Simulation summary

Ba₄Ir₄Ga₂SiGe in I4mm, no. 107
functional: PET-OMat-S (machine-learned potential)
ΔE_f: -0.5 eV atom⁻¹

Sr₂TeSeV₄O₁₆ in C2/m, no. 12, at 1.5 GPa
functional: HSE
calculated minimum direct band gap: 2.424 eV